When the reaction RuO(C6H6)* → Ru(C6H6)* + O* on Ru(10-15) is calculated with harmonic transition-state theory on rev-vdW-DF2 (remark: this method missed its lab check on barriers; a bond is so stretched that an adsorbate may be little more than its pieces; the barrier may be too low, as DFT didn't follow the whole path), the base-10 logarithm of the forward reaction rate constant in s⁻¹ at 200 °C is 10.0, the base-10 logarithm of the forward reaction rate constant in s⁻¹ at 300 °C is 10.6 and the base-10 logarithm of the forward reaction rate constant in s⁻¹ at 400 °C is 11.0.